Computed values

crystal & space group & functional & remark & formation energy referenced to the I41/amd phases of SrSi2 and LaSi2 [meV per atom] \\
\hline
SrLaSi4 & P2/c & DFT-PBEsol & doubtful: it includes the strain energy of another functional's geometry & 2.929 \\